Calculated properties

Within r2SCAN+rVV10 with HSE06 band edges, Sb on the Te site in sulvanite-type Cu3Te4V [P-43m] (in the growth that favours it most) is found to have a formation energy with Fermi level in mid gap of 0.98 eV.
Ba on the Cs site in cubic perovskite CaCsF3 [Pm-3m] was studied in r2SCAN with HSE06 band edges (remark: further charges may be stable), where its transition level above valence band (+1/0) equals 8.19 eV and its transition level below conduction band (+1/0) equals 1.05 eV.
A single P ↔ S site swap in triclinic AuPS4 [P-1] (charge: 0) was studied in r2SCAN+rVV10, where its energy to exchange two nearby atoms equals 3.58 eV.
H at an interstitial site in orthorhombic Cd2MgSSe2 [Cmc21] (in the growth that favours it most) was studied in r2SCAN+rVV10 with HSE06 band edges, where its formation energy with Fermi level at valence band top (charge +1) equals 0.28 eV and its formation energy with Fermi level at valence band top (charge -1) equals 4.05 eV.
Within HSE06 hybrid DFT, rhombohedral Ni3PtSe8 [R-3m] is found to have a calculated layer band gap of 0.66 eV.
Within r2SCAN+rVV10, the monoclinic SbTe5Y5 (001) surface [C2/m] (top layer half a plane of Te, then YTe) is found to have a work function of 3.9 eV.
Within r2SCAN meta-GGA, the monoclinic C4TaTi5 (20-1) surface [C2/m] (top layer Ti, then Ti and 2 C) is found to have a work function of 3.7 eV.
La on the Ca site in triclinic Ca4N4Ti [P-1] (site 2i at 0.26 0.77 0.52) was studied in r2SCAN with HSE06 band edges, where its transition level above valence band (+1/0) equals 2.24 eV and its transition level below conduction band (+1/0) equals 0.24 eV.
O on the As site in orthorhombic AsCdGeP [I212121] (in the growth that favours it most) was studied in r2SCAN with HSE06 band edges, where its formation energy with Fermi level at valence band top (charge +1) equals 1.50 eV, its formation energy with Fermi level at valence band top (charge 0) equals 2.32 eV and its formation energy with Fermi level at valence band top (charge -1) equals 2.52 eV.
Within r2SCAN+U, the tetragonal Dy2Mo2O7 (100) surface [I41/a] (top layer half a plane of O, then half a plane of DyMo, half a plane of O and DyMoO3, from the bulk band edges) (remark: 4f levels left out) is found to have an ionization potential of 4.2 eV.
Within RPA+ on HSE06's orbitals, Co migration by the interstitial mechanism in Si2N2O (orthorhombic, charge 0, unpaired electrons: 1) (remark: this method missed its lab check) is found to have a migration barrier (along [0 0 1]) of 0.55 eV.
Ga on the Cu site in trigonal AlCu2GaO4 [P-3m1] was studied in r2SCAN with HSE06 band edges (remark: further charges may be stable), where its unpaired electrons (charge +2) equals 0.00, its unpaired electrons (charge +1) equals 1 and its unpaired electrons (charge 0) equals 0.00.
The (100) surface of diamond-cubic Ge [Fd-3m] (ending in Ge over Ge, from the bulk band edges) was studied in HSE06 hybrid DFT, where its ionization potential equals 4.7 eV. In the lab, Ge (Fd-3m) shows an ionisation energy of 4.9 eV (photoemission threshold).
Within r2SCAN meta-GGA, a dilute Al impurity in orthorhombic C2MoY [Pnma] (remark: it replaces Mo; with a chemical potential of -0.32 eV for the replaced atom) is found to have a heat of solution from its element of 1.00 eV.
The random-alloy phase of Cr0.5Hf0.5N [Fm-3m] was studied in r2SCAN meta-GGA, where its mixing energy equals 69.6 meV/atom, its interaction parameter equals 0.557 eV per shared site, its net spin moment equals 0.00 μB/atom, its density equals 10.24 g/cm³ and its volume above Vegard's law equals 3.0 %.
Within HSE06 hybrid DFT, Ba on Hf's site next to Ta on Hf's site in monoclinic HfO2 [P21/c] (remark: another spin is within 0.1 eV) is found to have a net spin moment (charge -3) of 2 μB.